Within transition-state theory on rev-vdW-DF2//r2SCAN+rVV10 (no better than guessing on published processes), the initial uptake of MoCl5 after the inhibitor (dimethylamino)trimethylsilane (100 Pa; a full layer wherever it stays) on bare Mo(110) versus α-cristobalite SiO2(101) with 4.9 NH2 per nm² (precursor supplied at 10 Pa) (remark: this method missed its lab check on sticking probabilities; first steps on ideal surfaces, not a film's selectivity; the slab has a lower form; this approach missed its lab check on selectivity; uptake on Mo(110) may be too high) is found to have a log10 of the uptake rate on Mo(110) over that on aminated cristobalite (250 °C) of 0.0, a log10 of the uptake rate on Mo(110) over that on aminated cristobalite (400 °C) of 0.1 and a log10 of the uptake rate on Mo(110) over that on aminated cristobalite (550 °C) of 0.7.